Calculated properties

Formula; System; Theory; Remark; Relative energy (polar phase set to zero) [meV per 5-atom cell]
monolayer Ga2S3 in the α-In2Se3 structure; in a form with sixfold metals and the middle anion centred (AbCaB), on the polar form's lattice; r2SCAN+rVV10; not checked against measurements; 437.73
an α-In2Se3-type monolayer of Ga2Se3; at +2% biaxial strain, in a form with sixfold metals and the middle anion moved along a lattice vector, on the polar form's lattice; r2SCAN; not checked against measurements; -25.63
monolayer In2S3 in the α-In2Se3 structure; at -1% biaxial strain, in a form with sixfold metals and the middle anion moved towards a lower metal, on the polar form's lattice; LDA; not checked against measurements; -77.16
an α-In2Se3-type monolayer of In2Se3; in a form with sixfold metals and the middle anion centred (AbCaB), on the polar form's lattice; HSE06 on r2SCAN+rVV10 geometries; not checked against measurements; 198.87